{"formula": "cleavage of oxygen from surface-bound CH3CO, with CH3C and O both staying adsorbed, on RuAl(100) terminated by aluminum", "xc": "harmonic transition-state theory on rev-vdW-DF2", "remark": "this method missed its lab check on barriers", "log10 of the forward rate constant in s⁻¹ (200 °C)": 5.6, "log10 of the forward rate constant in s⁻¹ (300 °C)": 6.8, "log10 of the forward rate constant in s⁻¹ (400 °C)": 7.6, "log10 of the backward rate constant in s⁻¹ (300 °C, per site at unit coverages)": 8.2}
{"formula": "the gas-phase dissociative ionization e⁻ + PtMe3(OH) → PtMe2(OH)⁺ + CH3 + 2 e⁻", "xc": "CCSD(T)//ωB97X-D3(BJ)", "remark": "not checked against measurements", "thermochemical threshold energy at 0 K [eV]": 10.05}
{"formula": "zinc-blende AlAs", "sg": "#216", "case": "Ta-on-Al substitution (TaAl), neutral defect with 2 unpaired electrons, concentration 1 × 10²⁰ cm⁻³", "xc": "PBEsol (partly with r²SCAN force constants) + T-matrix and Boltzmann transport", "remark": "the same calculation in r2SCAN missed its lab check; leaves out scattering by the defect's spin or reorientation", "mean phonon-defect scattering rate (0.5 THz) [ns⁻¹]": 0.12, "mean phonon-defect scattering rate (1 THz) [ns⁻¹]": 3.5, "mean phonon-defect scattering rate (1.5 THz) [ns⁻¹]": 120, "mean phonon-defect scattering rate (2 THz) [ns⁻¹]": 94, "mean phonon-defect scattering rate (3 THz) [ns⁻¹]": 63, "mean phonon-defect scattering rate (4 THz) [ns⁻¹]": 52}
{"formula": "H adsorbed on clean Ni(110), coverage 23.6 nm⁻²", "case": "periodic surface cell, 0.68 nm² in area", "xc": "rev-vdW-DF2//r²SCAN+rVV10", "remark": "its electronic state is in doubt; r2SCAN+rVV10 missed its lab check on level shifts", "work function [eV]": 5.72, "change in work function from the unmodified surface [eV]": 0.94}